Calculated properties

1. amorphous In-Ga-Zn-O (In:Ga:Zn = 1:4:1), Ga atom (bonded to 4 O; 2.63 Å from the defect) at interstitial H (charge +1; as a hydroxyl; nearest metals Ga at 2.3 Å, Ga at 2.6 Å, In at 2.7 Å, Zn at 3.0 Å and Ga at 3.2 Å): r²SCAN (remark: not checked against measurements; a learned potential made the glass; without the cell's charged background, about 0.2 eV higher per unit of positive charge; with the core hole its sign may differ) initial-state contribution to the Ga 1s binding energy shift from the average over Ga atoms in the defect-free film 0.45 eV, Ga 1s binding energy shift in the initial-state approximation, relative to the same atom without the defect 0.27 eV
2. amorphous Ga-Zn oxide (Ga:Zn = 1:5), Ga atom (neighbours O at 1.80, 1.85, 1.88 and 1.90 Å; nearest metal Zn at 3.07 Å; 2.41 Å from the defect) at interstitial H (charge +1; as a hydroxyl; nearest metals Ga at 2.4 Å, Zn at 2.4 Å, Zn at 2.5 Å, Ga at 2.6 Å and Zn at 2.7 Å): r²SCAN (remark: not checked against measurements; a learned potential made the glass; without the cell's charged background, about 0.2 eV higher per unit of positive charge; with the core hole its sign may differ) initial-state contribution to the Ga 1s binding energy shift from the average over Ga atoms in the defect-free film 0.31 eV, Ga 1s binding energy shift in the initial-state approximation, relative to the same atom without the defect 0.33 eV